First-principles data

With BEEF-vdW, we obtain for a neutral Ti-on-Sc antisite (site 2 of 4) in Sc4HfTiO10 (space group Cm) (48-atom cell, from the pure elements) (remark: doubtful: it includes the strain energy of another functional's geometry) a ΔE<sub>f</sub> of 1.88 eV.

With PBEsol, we obtain for a neutral C interstitial defect (C<sub>i</sub>) in PtLaMg (space group P31m) (27-atom cell, from the pure elements) a ΔE<sub>f</sub> of 1.36 eV.

With optB88-vdW, we obtain for a neutral Ba vacancy in Ba3ZnO4 (space group R-3c) (32-atom cell, from the pure elements) (remark: doubtful: it includes the strain energy of another functional's geometry) a ΔE<sub>f</sub> of 7.38 eV.

With mBEEF, we obtain for a neutral Zn antisite on the Mg site (Zn<sub>Mg</sub>) in Zn<sub>2</sub>MgO<sub>3</sub> (space group Pmn2<sub>1</sub>) (48-atom cell, from the pure elements) (remark: doubtful: it includes the strain energy of another functional's geometry) a ΔE<sub>f</sub> of 2.59 eV.

With PBEsol, we obtain for a neutral Al antisite on the Cr site (Al<sub>Cr</sub>) in AlGa<sub>2</sub>CrO<sub>6</sub> (space group R3) (40-atom cell, from the pure elements) a ΔE<sub>f</sub> of -2.92 eV.

With r2SCAN, we obtain for the neutral As vacancy (V<sub>As</sub>) in Al<sub>3</sub>InP<sub>3</sub>As (space group Cm) (48-atom cell, from the pure elements) a ΔE<sub>f</sub> of 4.72 eV.

Calculations on a neutral Ti vacancy in Hf2NbTi2C5 (space group R-3m) (40-atom cell, from the pure elements) with r2SCAN yield a ΔE<sub>f</sub> of 8.37 eV.

Calculations on the neutral Ca vacancy (V<sub>Ca</sub>) in Au<sub>3</sub>Mg<sub>2</sub>Ca<sub>3</sub> (space group P-31m) (48-atom cell, from the pure elements) with PBEsol yield a ΔE<sub>f</sub> of 2.10 eV.

Calculations on the neutral Pt vacancy (V<sub>Pt</sub>) in Pt<sub>3</sub>CaB (space group P-31m) (30-atom cell, from the pure elements) with PET-MAD-S 1.6 (machine-learned potential) yield a ΔE<sub>f</sub> of 2.30 eV.

Calculations on a neutral Ni antisite on the P site (Ni<sub>P</sub>) in Ni<sub>6</sub>SrP<sub>2</sub> (space group P4/mmm) (36-atom cell, from the pure elements) with PBEsol yield a ΔE<sub>f</sub> of 2.26 eV.

Calculations on the neutral Ca vacancy (V<sub>Ca</sub>) (8-fold site) in PtCa<sub>2</sub>Ge<sub>2</sub> (space group C2/m) (30-atom cell, from the pure elements) with optB88-vdW (remark: doubtful: it includes the strain energy of another functional's geometry) yield a ΔE<sub>f</sub> of 2.87 eV.

Calculations on a neutral Zr antisite on the Ga site (Zr<sub>Ga</sub>) in GaZr<sub>3</sub>C<sub>2</sub> (space group P6<sub>3</sub>/mmc) (36-atom cell, from the pure elements) with SevenNet-l3i5 (machine-learned potential) yield a ΔE<sub>f</sub> of 1.66 eV.

With PBEsol, we obtain for the neutral Ti vacancy (V<sub>Ti</sub>) in ZrTiCN (space group R3m) (28-atom cell, from the pure elements) a ΔE<sub>f</sub> of 6.30 eV.

With PBEsol, we obtain for a neutral Hf vacancy in CuInHfO4 (space group Pmc21) (28-atom cell, from the pure elements) a ΔE<sub>f</sub> of 8.88 eV.

Calculations on a neutral Ti antisite on the Hf site (Ti<sub>Hf</sub>) in Ti<sub>2</sub>HfN<sub>3</sub> (space group P4/nmm) (48-atom cell, from the pure elements) with MS1 (remark: doubtful: it includes the strain energy of another functional's geometry) yield a ΔE<sub>f</sub> of -0.14 eV.

With r2SCAN, we obtain for the neutral Se vacancy (V<sub>Se</sub>) in cupric selenate (CuSeO<sub>4</sub>) (space group C2/c) (36-atom cell, from the pure elements) a ΔE<sub>f</sub> of 5.09 eV.

With r2SCAN+D3(BJ), we obtain for the neutral Ca vacancy (V<sub>Ca</sub>) in CuPdCa<sub>2</sub>P<sub>2</sub> (space group P-6m2) (24-atom cell, from the pure elements) (remark: doubtful) a ΔE<sub>f</sub> of 4.56 eV.

With PBEsol, we obtain for the neutral Sc vacancy (V<sub>Sc</sub>) in AlZn<sub>2</sub>Au<sub>4</sub>Sc (space group R-3m) (32-atom cell, from the pure elements) a ΔE<sub>f</sub> of 2.56 eV.

Calculations on a neutral N interstitial defect (N<sub>i</sub>) in Hf<sub>2</sub>ScYP<sub>4</sub> (space group P2/m) (32-atom cell, from the pure elements) with PBEsol yield a ΔE<sub>f</sub> of 0.87 eV.

With r2SCAN, we obtain for a neutral V vacancy (site 1 of 2) in WV2IrO8 (space group Imm2) (36-atom cell, from the pure elements) a ΔE<sub>f</sub> of 6.57 eV.

With SevenNet-l3i5 (machine-learned potential), we obtain for the neutral Zr vacancy (V<sub>Zr</sub>) in a sheet of TiZr<sub>2</sub>S<sub>6</sub> (27-atom cell, from the pure elements) a ΔE<sub>f</sub> of 6.45 eV.

Calculations on the neutral As vacancy (V<sub>As</sub>) (site 2 of 2) in Al<sub>3</sub>PAsSb (space group P3m1) (48-atom cell, from the pure elements) with PBEsol (remark: doubtful) yield a ΔE<sub>f</sub> of 3.22 eV.

Calculations on a neutral Se vacancy (site 4 of 5) in Ta2W2Se5Te3 (space group P1) (24-atom cell, from the pure elements) with r2SCAN+rVV10 yield a ΔE<sub>f</sub> of 3.11 eV.

With BEEF-vdW, we obtain for a neutral Cu interstitial defect (Cu<sub>i</sub>) in Zn<sub>5</sub>MgS<sub>4</sub>Se<sub>2</sub> (space group Cm) (24-atom cell, from the pure elements) (remark: doubtful: it includes the strain energy of another functional's geometry) a ΔE<sub>f</sub> of 2.95 eV.

With PBEsol, we obtain for the neutral Sr vacancy (V<sub>Sr</sub>) (site 4 of 4) in Ti<sub>8</sub>Sr<sub>5</sub>Ba<sub>3</sub>O<sub>24</sub> (space group P4/mmm) (40-atom cell, from the pure elements) a ΔE<sub>f</sub> of 8.89 eV.

With rSCAN, we obtain for the neutral Se vacancy (V<sub>Se</sub>) (site 4 of 4) in Sn<sub>4</sub>PbMgSe<sub>6</sub> (space group P2/m) (24-atom cell, from the pure elements) a ΔE<sub>f</sub> of 2.10 eV.

With MACE-MPA-0 (machine-learned potential), we obtain for the neutral N vacancy (V<sub>N</sub>) in InHf<sub>4</sub>GeN<sub>2</sub> (space group P-6m2) (32-atom cell, from the pure elements) a ΔE<sub>f</sub> of 3.76 eV.

With PBEsol, we obtain for neutral interstitial Bi (Bi<sub>i</sub>) in Sc<sub>5</sub>SbBi<sub>4</sub> (space group Immm) (30-atom cell, from the pure elements) a ΔE<sub>f</sub> of 3.58 eV.

Calculations on the neutral Cs vacancy (V<sub>Cs</sub>) in KCsO<sub>2</sub> (space group C2/c) (32-atom cell, from the pure elements) with r2SCAN (remark: doubtful: the cell's symmetry or starting geometry may have kept it from a lower structure) yield a ΔE<sub>f</sub> of 2.40 eV.

With LDA, we obtain for the neutral Se vacancy (V<sub>Se</sub>) (next to 4 Cd) in ZnCd<sub>4</sub>S<sub>3</sub>Se<sub>2</sub> (space group Cm) (30-atom cell, from the pure elements) (remark: doubtful: it includes the strain energy of another functional's geometry) a ΔE<sub>f</sub> of 2.87 eV.

Calculations on a neutral Be antisite on the Li site (Be<sub>Li</sub>) in BeLiAs (space group P6<sub>3</sub>mc) (72-atom cell, from the pure elements) with LDA (remark: doubtful: it includes the strain energy of another functional's geometry) yield a ΔE<sub>f</sub> of 3.07 eV.

With r2SCAN+D3(BJ)-ATM, we obtain for a neutral Te vacancy in Y2O2Te (space group I4/mmm) (25-atom cell, from the pure elements) a ΔE<sub>f</sub> of 4.10 eV.